{"formula": "Zn3CuO4", "sg": "Pm-3m", "xc": "SevenNet-l3i5 (machine-learned potential)", "remark": "doubtful: the cell and its end members may not have kept one structure", "mixing energy relative to ZnO and CuO in the Fm-3m structure [meV per atom]": 5.007}